Compound & System & Method & O-H separation at the saddle point (bond formed in the reaction) [angstrom] & O-H separation at the saddle point (bond broken in the reaction) [angstrom] & r‡(O-Zr), shorter of two cleaved bonds [angstrom] & O-Zr interatomic distance at the saddle point, longer of two bonds the reaction breaks [angstrom] & ω$_{imag}$ at the TS, lower bound on its absolute value [1/cm] \\
\hline
clean ($\bar{1}$11)-oriented slab of monoclinic ZrO$_2$ & etch step *OH + *OH → *O + H2O(g) (H2O forming from OH and a neighbouring OH; once the site has reacted with 2 HF), surface area of 1.33 nm² per cell & r²SCAN+rVV10 & 1.18 & 1.31 & 2.24 & 2.69 & 1022 \\